{"compound": "Ni5B2P", "space_group": "I4/mcm", "method": "r2SCAN", "absorption of a small sphere in water (400 to 700 nm) [μm²/μm³]": 19, "absorption of a small sphere in water (700 to 1350 nm) [μm²/μm³]": 5.5}
{"compound": "Mg₈Cu₂Ag", "space_group": "C2/m, no. 12", "method": "r2SCAN", "nearest neighbours (Cu–Cu) [Å]": 2.44, "nearest neighbours (Mg–Cu) [Å]": 2.67, "nearest neighbours (Mg–Ag) [Å]": 2.93}
{"compound": "LaCu3", "space_group": "Pmmn", "method": "r2SCAN", "permittivity at 633 nm (ε1)": -9.7, "permittivity at 633 nm (ε2)": 12}
{"compound": "AgCuIn₂Te₂Se₂", "space_group": "C2, no. 5", "method": "r²SCAN+rVV10", "elastic constant (C46) [GPa]": -0.6}
{"compound": "Cr3Ni12Ga", "space_group": "P4/mmm", "method": "r2SCAN", "remark": "metallic, and in good metals electrons carry most of the heat", "bulk over shear modulus": 2.07, "longitudinal sound speed [km/s]": 6.05, "transverse sound speed [km/s]": 3.28, "mean sound speed [km/s]": 3.66, "Debye temperature [K]": 490, "minimum lattice thermal conductivity [W/(m K)]": 1.4}
{"compound": "NiPdPtZn", "space_group": "I-4m2, no. 119", "method": "r2SCAN", "site moments (Ni) [μB]": 1.00, "site moments (Pd) [μB]": 0.18, "site moments (Pt) [μB]": 0.21}
{"compound": "C₆H₆BrNO₂", "space_group": "P2₁/c, no. 14", "method": "HSE06", "calculated least direct gap [eV]": 3.33, "calculated band gap with spin-orbit coupling [eV]": 3.24}
{"compound": "Pt₇InBi₂P₂", "space_group": "I4/mmm, no. 139", "method": "r2SCAN", "mean Bader basin volume (Pt) [Å³]": 19.9, "mean Bader basin volume (In) [Å³]": 13.1, "mean Bader basin volume (Bi) [Å³]": 23.8, "mean Bader basin volume (P) [Å³]": 14.9}
{"compound": "Fe(SeO₃)₂", "space_group": "P2₁/c, no. 14", "method": "r²SCAN+U", "magnetisation [T]": 0.35}
{"compound": "Pd8AuSn6", "space_group": "R-3", "method": "r2SCAN", "mean Bader basin volume (Pd) [Å³]": 18.8, "mean Bader basin volume (Au) [Å³]": 20.9, "mean Bader basin volume (Sn) [Å³]": 19.8}
{"compound": "Ca₃Te₂Se", "space_group": "P-3m1, no. 164", "method": "r²SCAN+rVV10", "gap slope with pressure [meV/GPa]": -63.9, "calculated gap slope with log volume [eV]": 2.88, "calculated least direct gap slope with log volume [eV]": 1.56, "hydrostatic bulk modulus [GPa]": 45.1}
{"compound": "C₆H₁₂O₁₄P₂Zn", "space_group": "P-1, no. 2", "method": "HSE06", "calculated least direct gap [eV]": 4.74, "calculated band gap with spin-orbit coupling [eV]": 4.74}
{"compound": "GdCuOTe", "space_group": "P4/nmm, no. 129", "method": "r2SCAN", "largest spin moment within a sphere [μB]": 6.85}
{"compound": "lithium superoxide", "space_group": "Pbca, no. 61", "method": "r2SCAN", "mean Bader charge (Li) [e]": 0.91, "mean Bader charge (O) [e]": -0.45}
{"compound": "K₆U₅O₁₅(AsO₄)₂", "space_group": "P2₁/c, no. 14", "method": "r2SCAN", "electron density of states mass [m_e]": 32, "effective density of conduction states at 300 K [per cm³]": 4.5e+21, "distance to the next conduction band [eV]": 0.00, "hole mass [m_e]": 5.7, "hole density of states mass [m_e]": 5.4, "effective density of valence states at 300 K [per cm³]": 3.1e+20}
{"compound": "Y₅Ge₂Bi", "space_group": "I4/mcm, no. 140", "method": "r2SCAN", "remark": "metallic, and in good metals electrons carry most of the heat", "bulk over shear modulus": 1.68, "longitudinal sound speed [km/s]": 4.29, "transverse sound speed [km/s]": 2.47, "mean sound speed [km/s]": 2.74, "Debye temperature [K]": 273, "minimum lattice thermal conductivity [W/(m K)]": 0.57}